First-principles data

According to PBEsol ΔSCF on r2SCAN+rVV10 geometries, a C atom (in a molecule with no bond to the surface; bonded to 3 H and Si; C-Si 1.86 Å; one of 2 alike) of intact adsorbed SiMe3Cl on amorphous Al2O3 with 7.2 OH per nm² (coverage 0.90 per nm²) (remark: its lab check passed, but had no case like this; one small patch, and a learned potential made the glass; the surface is metastable, as it has a lower form; at best metastable, as a reacted form is lower) has a binding energy E_b of the carbon 1s level with respect to the vacuum level of the surface without adsorbates (calibrated to one measured line) of 289.23 eV.

According to HSE06//r2SCAN+rVV10, the reaction OH(surface) + 1/2 Cl2(g) → Cl(surface) + 1/2 O2(g) + 1/2 H2(g) on hydroxylated β-Ga2O3(010) (initially 5.8 terminal and 5.8 bridging OH/nm²) with 0.7 OH/nm² replaced by Cl (in-plane supercell area: 1.37 nm2) (remark: not checked against measurements) has an avg. reaction energy, zero to current coverage of 1.03 eV.

According to ωB97X-D3(BJ), the transition state of the gas-phase oxidative addition PtCl2(CO) + H2 → PtH2Cl2(CO) (singlet path, step 2 of 2) has a magnitude of the imaginary wavenumber of 573 1/cm and a Hirshfeld fragment charge (first reactant) of -0.09 e.

At the r2SCAN+rVV10 level, a full inhibitor layer of trimethoxy(phenyl)silane (bound by SiPh(OMe)3 → SiC9H13O3* + ½ H2) on bare Cu(111) (1.48 nm² cell, 2.0 molecules per nm²) (remark: this method missed its lab check on layers' densities and losses; the full layer is unfavourable at 200 °C and 100 Pa; this layer may not form) shows a mean ΔE_r per molecule of -0.29 eV and a re-adsorption reaction energy of the least strongly bound molecule of -0.09 eV.

According to r2SCAN-D4//ωB97X-D3(BJ), the gas-phase ion-pair formation e⁻ + 1-C4H8 → C2H5⁺ + C2H3⁻ + e⁻ (parent molecule: 1-butene) (remark: not checked against measurements) has a 0 K thermochemical threshold energy of 11.67 eV.

According to a collision-limit estimate on r2SCAN-D4//PBE0-D3(BJ), the gas-phase reaction MoO2(NEtMe)2 → MoO2(NEtMe) + NEtMe (remark: not checked against measurements) has an upper bound on log10(k∞/s⁻¹) at 200 °C of -14.2, an upper bound on log10(k∞/s⁻¹) at 300 °C of -8.2 and an upper bound on log10(k∞/s⁻¹) at 400 °C of -4.0.

At the ωB97M-V//ωB97X-D3(BJ) level, the gas-phase dissociation ZnCl2(SMe2)⁺ (in loosely held pieces) → ZnCl(SMe2)⁺ + Cl (remark: not checked against measurements) shows a D(0 K) of 1.60 eV.

At the DFT (LDA) level, an antiparallel bilayer of SnS2 on ZrS2 in AbC AcB stacking (sites lettered from the bottom, anions in capitals, strained to a common lattice) (remark: not checked against measurements) shows a perpendicular distance between facing atomic planes of neighbouring layers of 2.774 Å, an electrostatic potential jump from the vacuum below to the vacuum above of 58.3 mV, an interlayer shear mode of rigid layers of 21.5 1/cm and an interlayer breathing mode frequency in the rigid-layer approximation of 40.9 1/cm.